Calculated properties

AlAs, (10-10) film, about 14 Å thick, with P for the outermost As | PBEsol+D3 | electron affinity 3.99 eV